crystal, space group, system, theory, remark, result, experimental value
AlGaO6W, P-31c, -, HISS, -, theoretical band gap 4.48 eV, -
CdF6Si, R-3, -, HSE03, without LO-TO splitting, highest phonon wavenumber at q = 0 (without LO–TO splitting) 707 1/cm, -
ordered CsMgP0.5As0.5, P4mm, -, vdW-DF3-opt2, -, theoretical band gap 1.21 eV, -
CaYZn4, Immm, -, vdW-DF3-opt2, -, theoretical band gap 0.00 eV, -
cubic CaSiO3 perovskite, Pm-3m, +1.5% biaxial strain in the (110) plane, HSE06, -, frequency of the lowest Γ-point optical mode (negative values denote imaginary frequencies) 200.6 1/cm, -
AlC3NSn3, Pm, -, TASK, -, theoretical band gap 1.78 eV, -
BrLuMoO4, P-1, +0.8% uniaxial strain along [001], r2SCAN, -, strain energy per atom 0.347 meV atom⁻¹; longitudinal stress in uniaxial tension (+) or compression (−) 0.815 GPa, -
PdNb2S4Se2, C2/m, -0.5% uniaxial strain along [010], r2SCAN+D3(BJ), -, volume per atom 20.1 Å³/atom, -
SrGeF6, Fm-3m, +2.4% biaxial strain in the (111) plane, r2SCAN, -, average high-frequency dielectric constant 1.789; mean long-wavelength refractive index 1.337; refractive index difference ne − no -0.009, -
La3OSn, Pm-3m, -, LDA, -, volume per atom 24.8 Å³/atom, -
nickel monophosphide, Cmcm, on the lattice of MoP, HSE06, without LO-TO splitting, highest phonon wavenumber at q = 0 (without LO–TO splitting) 263 1/cm, -
Ni2PdSn, P6_3/mmc, -, PBEsol, without LO-TO splitting, highest phonon wavenumber at q = 0 (without LO–TO splitting) 256 1/cm, -
ordered PdTeSe0.5S0.5, Pm, -, MS1, -, E_f -0.32 eV atom⁻¹, -
H5NBr2, Imm2, -, rVV10, -, volume per atom 15.8 Å³/atom, -
Bi2O2BrI, P4mm, -, PET-OMat-S+D3(BJ) (machine-learned potential), -, elastic constant C44 10.49 GPa; Hill-averaged Poisson ratio 0.276, -
AgYZn, P-6m2, -, PET-OMAD-S (machine-learned potential), -, GH 25.40 GPa; E_VRH 68.03 GPa; elastic constant C11 135.2 GPa; elastic constant C12 69.70 GPa; elastic constant C13 49.18 GPa; elastic constant C33 72.51 GPa, -
AgAlGa4Se8, P-42m, -, PBEsol, -, E_f -0.56 eV atom⁻¹, -
AlLaO8Ta2, Imm2, -, r2SCAN+D3(BJ), -, directionally averaged hole effective mass (harmonic mean) 1.276 mₑ, -
In4BiSb3, I4mm, at 0.5 GPa, sX-LDA, -, theoretical band gap 0.00 eV, -
zinc(II) sulfide, P3m1, "-1.5% biaxial strain in the (10-10) plane, other dimensions held", LDA, -, strain energy per atom 5.471 meV atom⁻¹; mean in-plane stress σ∥ (positive = tensile) -3.224 GPa, -
Cd2Hg3Se5, R3m, -, HSE06, -, theoretical smallest direct gap 0.336 eV, -
r-boron nitride, R3m, at 4.5 GPa, HSE06+BSE, -, binding energy Eb of the lowest-energy direct exciton 0.728 eV; E_opt (first bright exciton) 5.334 eV; refractive index at 589 nm including excitonic effects 2.259, "BN (hBN, P63/mmc) at ambient pressure: exciton binding energy 149 meV, or 0.149 eV (single crystal, optical absorption and cathodoluminescence); BN (phase not stated) at ambient pressure: refractive index 2.1"
Mo3Nb2Ti, Cmm2, +3.6% biaxial strain in the (100) plane, HSE06, -, volume per atom 17.1 Å³/atom, -
IrRu7, Fmm2, -, LDA, -, volume per atom 13.2 Å³/atom, -
ordered Cd0.25Zn0.75Se, P-4m2, -, r2SCAN, -, E_f -0.81 eV atom⁻¹, -
ordered Cs0.5Na0.5MgAs0.25P0.75, I4mm, -, LDA, -, theoretical band gap 1.07 eV, -
Al3CuNbTa, R3m, +1% uniaxial strain along [1-100], HISS, -, strain energy per atom 1.467 meV atom⁻¹; longitudinal stress in uniaxial tension (+) or compression (−) 3.122 GPa, -
FeLiO6Pb2, R3, -, MACE-MPA-0 (machine-learned potential), -, GH 47.10 GPa; E_VRH 119.1 GPa; elastic constant C11 174.6 GPa; elastic constant C12 70.91 GPa; elastic constant C13 43.45 GPa; elastic constant C33 117.1 GPa, -
ordered Ga0.5Al0.5BN2, R3m, -, PBEsol, -, K0 252 GPa, -
Ga4AlP4As, Imm2, "+1.6% biaxial strain in the (010) plane, other dimensions held", HSE06, -, theoretical band gap 2.10 eV, -
calcium peroxide, Immm, -, HISS, -, theoretical band gap 5.44 eV, -
ordered Ti2Mg0.5Cd0.5, Cmmm, -, HSEsol, -, frequency of the highest optical mode at Γ in the computed cell 336.4 1/cm; mixing enthalpy with respect to I4/mmm Ti2Mg and I4/mmm Ti2Cd -27.13 meV atom⁻¹, -